| crystal | system | method | remark | result |
|---|---|---|---|---|
| bare Ru(0001) slab | reaction [C4H10O3P]H* + MoO2Cl2 → [C4H10O3P]MoOCl2(OH)* at a full inhibitor layer of butylphosphonic acid (bound by BuPO3H2 → PC4H10O3* + ½ H2; 5.7 per nm²), surface cell area 1.57 nm² | rev-vdW-DF2//r2SCAN+rVV10 | not checked against measurements; a chelated product may be lower; a product has no bond to the surface, and might desorb; the reference layer relaxed to a lower form | ΔE_rxn (separated reactants → adsorbed products) 0.08 eV |
| CH2CCH on the Al/Sc-terminated (111) surface of Al3Sc | - | rev-vdW-DF2 | - | q_Bader(ads) -2.13 e; Δφ on adsorption at 1.16 nm² per adsorbate -0.12 eV; upper end of the adsorbate's harmonic vibrational spectrum 2964 cm^-1 |
| initially bare bixbyite Y2O3(111) surface after replacement of 1.5 O/nm² with Cl (2 Cl per O replaced) | 1.94 nm² supercell | r2SCAN+rVV10 | - | average Bader charge, before surface modification, on surface Y atoms that receive 1 added Cl 2.19 e; mean Bader charge of surface Y bonded to 1 added Cl, after modification 2.21 e; average backbond length to O before the modification for surface Y bound to 1 of the added Cl (intact backbonds only) 2.263 Å; mean bond distance from surface Y carrying 1 added Cl to its back-bonded O neighbours, intact bonds, after modification 2.267 Å |
| amorphous SiO2 surface with OH at an areal density of 4.1 nm⁻² | N atom (in a molecule with no bond to the surface; bonded to 2 C and Si) of intact adsorbed SiH(NMe2)3, adsorbed at a surface density of 0.69 × 10¹⁴ per cm² | r2SCAN ΔSCF on r2SCAN+rVV10 geometries | not checked against measurements; one small patch, and a learned potential made the glass; the surface is metastable, as it has a lower form | ΔBE(N 1s) vs. N bonded to 2 C and Si in SiH(NMe2)3(g) 0.23 eV; N 1s XPS binding energy shift due to initial-state effects, relative to N attached to 2 C and Si in 3DMAS vapor 0.90 eV; final-state (screening) part of the N 1s shift (relative to N bonded to 2 C and Si in gaseous SiH(NMe2)3) -0.67 eV |